At the RPBE//rev-vdW-DF2 level, the reaction Mo(CO)3* → Mo(CO)2* + CO* on Mo(111) shows an energy barrier for the surface reaction from the adsorbed initial state of 0.96 eV.
According to RPBE//rev-vdW-DF2, the elementary step CHC(O)CHCC(C)CC* + * → CCC(C)CCHC(C)O* + H* on Ru(101̄1) has an energy barrier for the surface reaction from the adsorbed initial state of 0.36 eV.